LiCo2F7 in C2/c
functional: r²SCAN+U
largest local moment: 3.09 Bohr magnetons
J$_{s}$: 0.00 T
energetic preference for ferromagnetism over the lowest-lying alternative ordering: -80 meV per magnetic atom

MnLiO$_{3}$ in Cc
functional: r²SCAN
largest local moment: 2.24 Bohr magnetons
J$_{s}$: 0.00 T